Calculated properties

| formula | case | method | d_Na–As (4 nearest As) [angstrom] | force constant k of the Na–As stretch (4 nearest As atoms) [eV/Å²] |
|---|---|---|---|---|
| gallium(III) arsenide (GaAs) | sodium dopant on a gallium site, charge state -2 | r²SCAN | 2.61 | 4.4 |